First-principles data

* orthorhombic Pd14RhSb (Amm2): r2SCAN N(E_F) with SOC 1.24 per eV per atom